DFT results

formula & system & theory & remark & result \\
\hline
bare AlN(10$\bar{1}$0) surface & O atom (in C4H10AlO; bonded to C and Al, and to Al of the surface) of reacted AlMe2(OiPr) (split into C4H10AlO (on Al and N) and CH3 (on Al)), at a coverage of 0.59/nm² & HSE06 ΔSCF on r²SCAN+rVV10 geometries & its lab check passed, but had no case like this; other products may be lower & O 1s BE (vs. E$_{vac}$ of the adsorbate-free surface, one-point calibration to experiment) 537.16 eV \\
hydroxylated MgO(111) (13.1 bridging OH/nm²) & surface O atom (bonded to H and 3 Mg, and to Hf of the adsorbate; donating 2 H bonds to O; 0.4 Å above the adsorbate-free surface's top heavy atom) beside intact adsorbed Hf(NMe2)4, at a coverage of 1.09/nm² & r²SCAN ΔSCF on r²SCAN+rVV10 geometries & its lab check passed, but had no case like this & O 1s BE (vs. E$_{vac}$ of the adsorbate-free surface, one-point calibration to experiment) 534.03 eV; XPS chemical shift of O 1s from the substrate component 1.80 eV; O 1s core-level shift excluding final-state screening, relative to the same line of the substrate 1.78 eV; core-hole screening contribution to the O 1s BE shift relative to the substrate signal 0.02 eV \\
aminated m-HfO$_2$(001) with 3.8 bridging NH$_2$/nm² and 3.8 bridging OH/nm² & O atom (in OH; bonded to H, and to 2 Hf of the surface) of reacted H2O (split into OH (on Hf) and H (on N)), at a coverage of 0.95/nm² & HSE06 ΔSCF on r²SCAN+rVV10 geometries & its lab check passed, but had no case like this; the surface is metastable, as it has a lower form; other products may be lower & O 1s BE (vs. E$_{vac}$ of the adsorbate-free surface, one-point calibration to experiment) 535.88 eV; XPS chemical shift of O 1s from the substrate component 1.19 eV \\
bare Pt(111) surface & O atom (bonded to H and C, and to Pt of the surface) of intact adsorbed EtOH, at a coverage of 0.94/nm² & PBEsol ΔSCF on r²SCAN+rVV10 geometries & - & O 1s core-level binding energy relative to E$_F$ (calibrated against one experimental peak) 532.25 eV \\
orthorhombic Hf$_{0.5}$Zr$_{0.5}$O$_2$ sandwiched between W(001) electrodes & O atom (bonded to 2 Zr at 2.13 to 2.31 Å and 2 Hf at 2.17 to 2.30 Å; 3.5 Å from the defect's centre; 4.1 Å into the orthorhombic Hf0.5Zr0.5O2 from the electrode's outer plane that the polarization points away from) at interstitial H (1.5 Å into the orthorhombic Hf0.5Zr0.5O2 from the electrode's outer plane that the polarization points away from) in a stack & PBEsol ΔSCF on r²SCAN geometries & atoms' shifts narrowly missed their lab check; one small model of the interface; the oxide's binding energies are probably too high & Fermi-level-referenced O 1s binding energy (calibrated with one measured line) 531.15 eV \\
OH/H-terminated Si(100)-(2×1) (one of each per dimer, all OH on the same side of the dimer row) & O atom (in a molecule with no bond to the surface; bonded to C; accepting 2 H bonds from O) of intact adsorbed benzaldehyde, at a coverage of 0.85/nm² & r²SCAN ΔSCF on r²SCAN+rVV10 geometries & its lab check passed, but had no case like this; the surface is metastable, as it has a lower form; at best metastable, as a reacted form is lower; less sure, as electrons probably drifted into a level that the hole pulls down & O 1s BE (vs. E$_{vac}$ of the adsorbate-free surface, one-point calibration to experiment) 537.28 eV \\
clean β-Ga$_2$O$_3$(010) surface & surface O atom (bonded to Ga, and to C of the adsorbate; 0.2 Å above the adsorbate-free surface's top heavy atom) beside intact adsorbed acetylacetone (enol), at a coverage of 0.73/nm² & r²SCAN ΔSCF on r²SCAN+rVV10 geometries & its lab check passed, but had no case like this; the surface is metastable, as it has a lower form; at best metastable, as a reacted form is lower; a bond of the surface opens & O 1s BE (vs. E$_{vac}$ of the adsorbate-free surface, one-point calibration to experiment) 536.70 eV; XPS chemical shift of O 1s from the substrate component 0.36 eV; O 1s core-level shift excluding final-state screening, relative to the same line of the substrate 0.08 eV; core-hole screening contribution to the O 1s BE shift relative to the substrate signal 0.28 eV \\
bare Co(0001) & O atom (bonded to S, and to Co of the surface) of intact adsorbed MeSO3H, coverage 1.19 per nm² & PBEsol ΔSCF on r²SCAN+rVV10 geometries & its lab check passed, but had no case like this; at best metastable, as a reacted form is lower & O 1s core-level binding energy relative to E$_F$ (calibrated against one experimental peak) 532.17 eV \\
hydroxylated wurtzite ZnO(0001), with 5.6 bridging OH per nm² & surface O atom (bonded to Zn, and to Ga of the adsorbate; accepting an H bond from O; 0.6 Å above the adsorbate-free surface's top heavy atom) beside the adsorbed product of the step O-H* + Ga(NMe2)3 → O-Ga(NMe2)2* + HNMe2, coverage 0.92 per nm² & r²SCAN ΔSCF on r²SCAN+rVV10 geometries & its lab check passed, but had no case like this; the slab has an unscreened polarization field; the slab's own field lowers the top's lines by roughly 0.2 eV against the substrate's; the product may have lower forms & O 1s BE (vs. E$_{vac}$ of the adsorbate-free surface, one-point calibration to experiment) 531.99 eV; XPS chemical shift of O 1s from the substrate component -1.29 eV; O 1s core-level shift excluding final-state screening, relative to the same line of the substrate -1.53 eV \\
Ge(100)-(2×1) with two H atoms per dimer, one at each end & O atom (in O2; bonded to O, and to Ge of the surface; one of 2 alike) of reacted O2 (inserted into a surface Ge-Ge bond), at a coverage of 0.78/nm² & r²SCAN ΔSCF on r²SCAN+rVV10 geometries & other products may be lower; less sure, as electrons probably drifted into a level that the hole pulls down & O 1s BE (vs. E$_{vac}$ of the adsorbate-free surface, one-point calibration to experiment) 535.88 eV \\
bare Cu$_2$O(111) surface & surface O atom (bonded to 3 Cu, and to B of the adsorbate; 0.1 Å below the adsorbate-free surface's top heavy atom) beside reacted B2H6 (rearranged), at a coverage of 0.81/nm² & r²SCAN ΔSCF on r²SCAN+rVV10 geometries & its lab check passed, but had no case like this; another termination may be more stable; the surface is metastable, as it has a lower form; includes a rearrangement of the slab; other products may be lower & O 1s BE (vs. E$_{vac}$ of the adsorbate-free surface, one-point calibration to experiment) 536.89 eV; XPS chemical shift of O 1s from the substrate component 1.16 eV; O 1s core-level shift excluding final-state screening, relative to the same line of the substrate 0.43 eV; core-hole screening contribution to the O 1s BE shift relative to the substrate signal 0.73 eV \\
surface-hydroxylated anatase TiO$_2$(001) (4.7 OH_t/nm²) & surface O atom (bonded to H, and to C of the adsorbate; accepting an H bond from O, donating an H bond to O; 1.4 Å above the adsorbate-free surface's top heavy atom) beside reacted butanal (turned into C4H9O2 (with OH from the slab, on Ti)), at a coverage of 0.78/nm² & r²SCAN ΔSCF on r²SCAN+rVV10 geometries & the real surface's full reconstruction is left out; other products may be lower & O 1s BE (vs. E$_{vac}$ of the adsorbate-free surface, one-point calibration to experiment) 538.36 eV; XPS chemical shift of O 1s from the substrate component 2.71 eV; O 1s core-level shift excluding final-state screening, relative to the same line of the substrate 0.63 eV; core-hole screening contribution to the O 1s BE shift relative to the substrate signal 2.08 eV \\
α-cristobalite SiO$_2$(101) surface with 4.9 single silanol groups per nm² & surface O atom (bonded to H and Si, and to Fe of the adsorbate; 0.1 Å above the adsorbate-free surface's top heavy atom) beside the adsorbed product of the step O-Fe(C5H5)* + H2S → O-Fe(SH)* + CpH (earlier: FeCp2 binds at O-H and loses Cp as CpH), at a coverage of 0.61/nm² & HSE06 ΔSCF on r²SCAN+rVV10 geometries & its lab check passed, but had no case like this; the product may have lower forms & O 1s BE (vs. E$_{vac}$ of the adsorbate-free surface, one-point calibration to experiment) 540.16 eV; XPS chemical shift of O 1s from the substrate component 2.21 eV \\
bare monoclinic ZrO2(-111) & surface O atom (bonded to 2 Zr, and to Ti of the adsorbate; 0.1 Å above the adsorbate-free surface's top heavy atom) beside intact adsorbed TiCl4, coverage 0.75 per nm² & HSE06 ΔSCF on r²SCAN+rVV10 geometries & its lab check passed, but had no case like this & O 1s BE (vs. E$_{vac}$ of the adsorbate-free surface, one-point calibration to experiment) 536.08 eV; XPS chemical shift of O 1s from the substrate component 0.90 eV \\
bare cubic TaN(100), distorted & O atom (bonded to C, and to Ta of the surface; O-C 1.20 Å, O-surface Ta 2.28 Å; one of 2 alike) of intact adsorbed W(CO)6, coverage 0.65 per nm² & PBEsol ΔSCF on r²SCAN+rVV10 geometries & its lab check passed, but had no case like this; the thin slab distorts; the surface is metastable, as it has a lower form; a lower magnetic state wasn't used; the slab is probably too thin, so it may be 0.4 eV off & O 1s core-level binding energy relative to E$_F$ (calibrated against one experimental peak) 532.83 eV \\
am-Al$_2$O$_3$ with a surface OH concentration of 7.2 per nm² & surface O atom (bonded to H and 2 Al, and to Hf of the adsorbate; donating an H bond to O; 1.2 Å below the adsorbate-free surface's top heavy atom) beside intact adsorbed Hf(NEtMe)4, at a coverage of 0.45/nm² & r²SCAN ΔSCF on r²SCAN+rVV10 geometries & its lab check passed, but had no case like this; one small patch, and a learned potential made the glass; the surface is metastable, as it has a lower form; at best metastable, as a reacted form is lower & O 1s BE (vs. E$_{vac}$ of the adsorbate-free surface, one-point calibration to experiment) 537.18 eV; XPS chemical shift of O 1s from the substrate component 1.15 eV; O 1s core-level shift excluding final-state screening, relative to the same line of the substrate 1.03 eV; core-hole screening contribution to the O 1s BE shift relative to the substrate signal 0.12 eV \\